DFT results

Compound & System & Functional & Remark & Result \\
\hline
porous organosilicate glass (SiCOH) with a CH3:Si ratio of 2:3 (Si27C18O45H54 model) & one CO2 molecule, most favorable site in one cell, center to nearest glass atom 2.83 Å before insertion, shortest contact after insertion 2.72 Å for O–H, no thermal motion & r2SCAN+rVV10 & the glass is a bond-switching model & highest harmonic frequency of the guest (host atoms fixed) 2410 cm^-1; 2nd highest harmonic frequency of the guest (host atoms fixed) 1350 cm^-1; 3rd highest harmonic vibrational wavenumber of the guest in the rigid glass 640 cm^-1; 4th highest harmonic frequency from the guest-only partial Hessian 630 cm^-1; 5th highest harmonic frequency from the guest-only partial Hessian 110 cm^-1; 6th highest harmonic frequency from the guest-only partial Hessian 90 cm^-1 \\
amorphous SiC:H with a hydrogen content of 42 at.% (simulation cell Si40C44H60) & one H2O molecule, one cell's bottleneck site, center-to-nearest-atom distance 1.59 Å in the unperturbed glass, closest contact pair H/H at 1.77 Å, evaluated at the saddle point & r2SCAN+rVV10 & the glass is a bond-switching model; what the saddle joins is unconfirmed; the barrier is only a lower bound for its path; a lower path may be missing & 7th highest harmonic frequency from the guest-only partial Hessian 210 cm^-1 \\
non-crystalline SiO2 & one CO2 molecule, most favorable site in one cell, center to nearest glass atom 2.8 Å before insertion, shortest contact after insertion 2.84 Å for C–O, no thermal motion & r2SCAN+rVV10 & a learned potential made the glass & 7th highest harmonic frequency from the guest-only partial Hessian 70 cm^-1; 8th highest harmonic frequency from the guest-only partial Hessian 50 cm^-1; 9th highest harmonic frequency from the guest-only partial Hessian 40 cm^-1 \\
hydrogenated amorphous silicon carbonitride (SiCN:H) with 21% H (modelled as Si46N32C26H28) & one CO2 molecule, at one cell's bottleneck, centred 1.41 Å from the nearest atom of the undisturbed glass, closest contact C to H 1.91 Å, at the transition state & r2SCAN+rVV10 & the glass is a bond-switching model; for the intact gas, which may also react with the glass; the gas reacts beyond the saddle & highest harmonic frequency of the guest (host atoms fixed) 2360 cm^-1; 2nd highest harmonic frequency of the guest (host atoms fixed) 1310 cm^-1; 3rd highest harmonic vibrational wavenumber of the guest in the rigid glass 530 cm^-1; 4th highest harmonic frequency from the guest-only partial Hessian 470 cm^-1; 5th highest harmonic frequency from the guest-only partial Hessian 340 cm^-1; 6th highest harmonic frequency from the guest-only partial Hessian 330 cm^-1 \\
a-SiCN:H (39 at.% H, Si36N22C28H54) & one Kr atom, TS at the diffusion bottleneck of one supercell, ring containing 13 Si, 10 C and 3 N, centred 1.66 Å from the nearest atom of the undistorted network, closest approach Kr···H 2.51 Å & r2SCAN+rVV10 & the glass is a bond-switching model & highest harmonic frequency of the guest (host atoms fixed) 140 cm^-1; 2nd highest harmonic frequency of the guest (host atoms fixed) 100 cm^-1 \\
fluorosilicate glass (SiOF) with 7% F (modelled as Si36F8O68) & one NH3 molecule, at one cell's lowest site, centred 2.32 Å from the nearest atom of the undisturbed glass, closest contact H to F 2.00 Å, at rest & r2SCAN+rVV10 & the glass is a bond-switching model & 7th highest harmonic frequency from the guest-only partial Hessian 810 cm^-1; 8th highest harmonic frequency from the guest-only partial Hessian 780 cm^-1; 9th highest harmonic frequency from the guest-only partial Hessian 390 cm^-1; 10th highest harmonic frequency from the guest-only partial Hessian 270 cm^-1; 11th highest harmonic frequency from the guest-only partial Hessian 220 cm^-1; 12th highest harmonic frequency from the guest-only partial Hessian 200 cm^-1 \\
hydrogenated amorphous carbon (a-C:H, 36 at.% H, C96H54 cell) & one CO2 molecule, most favorable site in one cell, center to nearest glass atom 2.44 Å before insertion, shortest contact after insertion 2.48 Å for O–H, no thermal motion & r2SCAN+rVV10 & the glass is a bond-switching model; for the intact gas, which may also react with the glass & 7th highest harmonic frequency from the guest-only partial Hessian 80 cm^-1; 8th highest harmonic frequency from the guest-only partial Hessian 60 cm^-1; 9th highest harmonic frequency from the guest-only partial Hessian 40 cm^-1 \\
hydrogen-free a-SiOC containing 9 at.% carbon (Si42C10O64 cell) & one NH3 molecule, TS geometry, bottleneck site of one supercell, within a ring formed by 14 Si, 2 C and 12 O atoms, centred 2.97 Å from the closest atom of the undistorted network, shortest contact H···O = 2.45 Å & r2SCAN+rVV10 & the glass is a bond-switching model; for the intact gas, which may also react with the glass; a lower path may be missing & highest harmonic frequency of the guest (host atoms fixed) 3590 cm^-1; 2nd highest harmonic frequency of the guest (host atoms fixed) 3570 cm^-1; 3rd highest harmonic vibrational wavenumber of the guest in the rigid glass 3450 cm^-1; 4th highest harmonic frequency from the guest-only partial Hessian 1650 cm^-1; 5th highest harmonic frequency from the guest-only partial Hessian 1630 cm^-1; 6th highest harmonic frequency from the guest-only partial Hessian 1000 cm^-1 \\
borosilicate glass (Si30B8O72 model, Si:B = 15:4) & one Ar atom, most favorable site in one cell, center to nearest glass atom 3.02 Å before insertion, shortest contact after insertion 3.20 Å for Ar–O, no thermal motion & r2SCAN+rVV10 & the glass is a bond-switching model & highest harmonic frequency of the guest (host atoms fixed) 80 cm^-1; 2nd highest harmonic frequency of the guest (host atoms fixed) 60 cm^-1; 3rd highest harmonic vibrational wavenumber of the guest in the rigid glass 50 cm^-1 \\
a-SiBCN (8 at.% H, Si28B24N54C8H10 supercell) & one HF molecule, most favorable site in one cell, center to nearest glass atom 1.91 Å before insertion, shortest contact after insertion 1.51 Å for H–N, no thermal motion & r2SCAN+rVV10 & the glass is a bond-switching model; for the intact gas, which may also react with the glass & highest harmonic frequency of the guest (host atoms fixed) 2200 cm^-1; 2nd highest harmonic frequency of the guest (host atoms fixed) 1160 cm^-1; 3rd highest harmonic vibrational wavenumber of the guest in the rigid glass 1060 cm^-1; 4th highest harmonic frequency from the guest-only partial Hessian 260 cm^-1; 5th highest harmonic frequency from the guest-only partial Hessian 180 cm^-1; 6th highest harmonic frequency from the guest-only partial Hessian 110 cm^-1 \\
OSG (SiCOH) with one methyl group per three Si atoms (modeled as Si30C10O55H30) & one CH4 molecule, most favorable site in one cell, center to nearest glass atom 3.06 Å before insertion, shortest contact after insertion 2.83 Å for H–H, no thermal motion & r2SCAN+rVV10 & the glass is a bond-switching model & 7th highest harmonic frequency from the guest-only partial Hessian 1320 cm^-1; 8th highest harmonic frequency from the guest-only partial Hessian 1310 cm^-1; 9th highest harmonic frequency from the guest-only partial Hessian 1310 cm^-1; 10th highest harmonic frequency from the guest-only partial Hessian 150 cm^-1; 11th highest harmonic frequency from the guest-only partial Hessian 120 cm^-1; 12th highest harmonic frequency from the guest-only partial Hessian 70 cm^-1 \\
non-crystalline Ta2O5 & one H2O molecule, single-cell bottleneck in a ring containing 7 tantalum and 7 oxygen atoms, center-to-nearest-atom distance 1.98 Å in the pristine glass, closest approach 1.80 Å between H and O, evaluated at the transition state & r2SCAN+rVV10 & a learned potential made the glass; bonds of the glass change; for the intact gas, which may also react with the glass; one of the path's saddles is unconfirmed, so the barrier may be too low; a lower path may be missing & highest harmonic frequency of the guest (host atoms fixed) 3760 cm^-1; 2nd highest harmonic frequency of the guest (host atoms fixed) 3580 cm^-1; 3rd highest harmonic vibrational wavenumber of the guest in the rigid glass 1550 cm^-1; 4th highest harmonic frequency from the guest-only partial Hessian 740 cm^-1; 5th highest harmonic frequency from the guest-only partial Hessian 660 cm^-1; 6th highest harmonic frequency from the guest-only partial Hessian 310 cm^-1 \\